Simulation summary

Crystal & Symmetry & Theory & Magnetic moment [μ_B/atom] \\
\hline
FeNiTe (iron nickel telluride) & P-3m1, #164 & r2SCAN+rVV10 & 1.09 \\